| Crystal | Space group | Theory | Result |
|---|---|---|---|
| MgHgTe₂ | Cm | r2SCAN | ΔH_f -0.62 eV per atom |
| manganese tetrathiomolybdate | P2/m | r2SCAN | average DOS within approximately ±0.4 eV of the Fermi level 0.417 states/eV per atom; degree of spin polarisation around E_F 42.08 %; maximum site-projected spin moment 3.386 μB |